Within an independent-particle absorption spectrum (r²SCAN+rVV10, shifted to HSE06's gap), KAg₂BS₃ in Pmmn, #59 (gap: HSE06, wavelength: 589, thickness: 500) is found to have a calculated absorption onset relative to the band gap of 0.52 eV, a polarization-dependent absorption edge shift of 0.62 eV, an absorption coefficient at 589 nm of 0.06 per μm, a photovoltaic efficiency limit for an absorber thickness of 500 nm of 10.8 %, a n(589 nm) of 2.44 and a Δn at 589 nm of 0.489.
Within an independent-particle absorption spectrum (r²SCAN, shifted to HSE06's gap), SnP₂Se₂S₄ in P1, #1 (gap: HSE06, wavelength: 589, thickness: 500) is found to have a calculated absorption onset relative to the band gap of 0.30 eV, a polarization-dependent absorption edge shift of 0.11 eV, an absorption coefficient at 589 nm of 5.33 per μm, a photovoltaic efficiency limit for an absorber thickness of 500 nm of 20.3 %, a n(589 nm) of 3.26 and a Δn at 589 nm of 0.516.